a single Na adatom on Rh(110); RPBE (remark: the same calculation in r2SCAN+rVV10 missed its lab check on barriers); hopping diffusion barrier E$_{hop}$ along the lowest-barrier direction 0.099 eV; E$_d$ (hopping, second easiest direction) 0.423 eV
a single W adatom on Cu(111) with Co in a quarter of its top layer; RPBE (remark: not checked against measurements; the adatom is metastable, as it's lower once it enters or rearranges the surface; the added element's arrangement is assumed); hopping diffusion barrier E$_{hop}$ along the lowest-barrier direction 1.075 eV; activation energy for adatom exchange with a surface atom 0.784 eV
Ni/Au(111) (single adatom, 3% biaxial tensile strain); r2SCAN+rVV10 (remark: not checked against measurements; functionals disagree on its spin); hopping diffusion barrier E$_{hop}$ along the lowest-barrier direction 0.113 eV; activation energy for adatom exchange with a surface atom 0.299 eV